{"formula": "otherwise H-passivated (110) surface of Si", "case": "band of the rock of CH3 bonded to Si (mixed with the wag of SiH2 bonded to C and Si; the higher in wavenumber of 2 such; 2 modes per cell) at the reacting site after the step SiH3CH3(g) → SiH2CH3* + H* (at two bonded surface atoms (bare Si and bare Si)), 1.3 nm² cell", "xc": "DFT (PBEsol)", "remark": "not checked against measurements; the product may have lower forms", "infrared intensity (per cell, field normal to the surface) [km/mol]": 84}